First-principles data

r2SCAN+rVV10 predicts that a single V adatom on Cu(100) has a nearest-neighbor Cu distance at the lowest-energy site of 2.52 Å, a perpendicular height over the clean surface's highest atom, in the most favorable site of 1.76 Å, a Bader charge at the lowest-energy site of 0.70 e and an unsigned Hirshfeld spin moment of the adatom in its ground-state adsorption site of 3.15 μ_B.